{"compound": "interstitial fluorine just below the scandium-terminated (010) surface of ScSi", "system": "axes c < a < b, 1.7 F atoms/nm², most stable site 2.15 to 4.3 Å deep", "method": "rev-vdW-DF2", "F height above the topmost atoms of the clean surface [angstrom]": -3.80, "nearest F–Sc separation [angstrom]": 2.19, "nearest F–Si separation [angstrom]": 2.58, "Bader charge on F [e]": -0.88}
{"compound": "Al(CH3CH(CH2)CH3)2I adsorbed on Al/Cu-terminated θ-CuAl2(101)", "method": "detailed balance with unit sticking on optB88-vdW//rev-vdW-DF2", "remark": "the same calculation in rev-vdW-DF2 missed its lab check on binding energies; some starts fell apart, so it may be short-lived", "log10 of the desorption rate constant in s⁻¹ at 200 °C": 1.9, "log10 of the desorption rate constant in s⁻¹ at 300 °C": 4.7, "log10 of the desorption rate constant in s⁻¹ at 400 °C": 6.7}